DFT results

the study of adsorption in HSE06+D4 (starting from r2SCAN's structures) run on Pd5Se (C2/m, #12), (111) surface plane (remark: on one of two sides that nearly tie) finished: adsorption energy E_ads of CH3 calculated using HSE06 with the D4 dispersion correction = 0.35 eV, E_ads(C) − E_ads(CH3) (HSE06+D4) = 1.02 eV